With rVV10, we obtain for AuCd [Pm-3m] (on the lattice of AuZn) (remark: without LO-TO splitting) a highest zone-center phonon of 173 cm-1.